Within DFT (r2SCAN), a random alloy of AlP0.492As0.508 (space group F-43m) is found to have an atomic volume of 21.7 Å3/atom.
HgBr2 (space group P-3m1) was studied in hybrid DFT (HSE06), where its calculated Eg (monolayer) equals 3.21 eV.
Within r2SCAN+rVV10, the (001) surface of BaAl2Se4 (space group Cccm) (ending in half a plane of Ba over Se) is found to have an energy of the lowest unoccupied surface state below the CBM of 0.30 eV and a tensile surface stress τ averaged over in-plane directions of -0.1 N/m.
Within r2SCAN with HSE06 band edges, a vacancy on the cobalt sublattice in shandite-type Co₃InSnS₂ (remark: further charges may be stable) is found to have an acceptor ionization energy (0/-) of 0.40 eV, an E_CBM - E(0/-) of 0.32 eV, an E(-/2-) - E_VBM of 0.53 eV and an E_CBM - E(-/2-) of 0.19 eV.
Interstitial O in ilmenite-type ZnTiO3 (space group R-3) (in the growth that favours it most) was studied in r2SCAN with HSE06 band edges, where its formation energy (EF = Eg/2) equals 3.04 eV.
Se vacancy in CdBe2Se3 (space group Fdd2) (site 16b at 0.0 0.26 0.14) was studied in r2SCAN with HSE06 band edges (remark: further charges may be stable), where its zero-phonon line for electron capture in charge state +2 equals 1.88 eV, its relaxation energy for electron capture in charge state +2 equals 1.01 eV, its mean phonon energy ħω for electron capture at q = +2 equals 16 meV, its lower-bound estimate of the Huang–Rhys parameter S for electron trapping in charge state +2 equals 62.9, its classical nonradiative multiphonon (NMP) barrier for electron capture in charge state +2 equals 0.18 eV and its Eem (radiative e⁻ capture, initial charge +2) equals 0.86 eV.
ordered MgSn₀.₅Ge₀.₅P₂ (space group I-4) was studied in DFT (r2SCAN), where its atomic volume equals 23.5 Å3/atom.
Substitutional lanthanum on the mercury site in ordered Mg₀.₅Hg₀.₅S (space group P3m1) (in the growth regime where the defect forms most readily) was studied in r2SCAN with HSE06 band edges, where its formation energy at the VBM for charge state +1 equals 0.01 eV, its formation energy at the VBM for charge state 0 equals 1.72 eV and its formation energy at the VBM for charge state -1 equals 4.11 eV.